DFT results

Calculations on VWCo₂Ge₂ in Pmn2₁ with BLYP (remark: doubtful: it includes the strain energy of another functional's geometry) yield a ΔE_mix vs. Pnma VCoGe and Pnma WCoGe of -2.469 meV/atom.
With SOGGA, we obtain for VW₃Co₄Ge₄ in Pm (remark: doubtful: it includes the strain energy of another functional's geometry) a ΔE_mix vs. Pnma VCoGe and Pnma WCoGe of -6.350 meV/atom.